dissociation of adsorbed B2 into 2 adsorbed B atoms on Mo(321) / RPBE//rev-vdW-DF2 / energy barrier for the surface reaction from the adsorbed initial state: 1.05 eV
reaction cyclo[C(C(C)(CH2))CHCHC(CO)CHCH]* → cyclo[C(C(C)(CH2))CHCHCCHCH]* + CO* on Ru(10-11) / optB88-vdW//rev-vdW-DF2 (remark: the same calculation in rev-vdW-DF2 missed its lab check) / energy barrier for the surface reaction from the adsorbed initial state: 0.99 eV
the reaction CH3OH* → CH3O* + H* on Rh(111) precovered with 6.0 CO per nm², 1.01 nm² cell / RPBE//rev-vdW-DF2 / energy barrier for the surface reaction from the adsorbed initial state: 1.19 eV / reverse E_a relative to isolated adsorbed products: 1.01 eV / ΔE_TS relative to the clean surface (gas-phase reference for both): 0.04 eV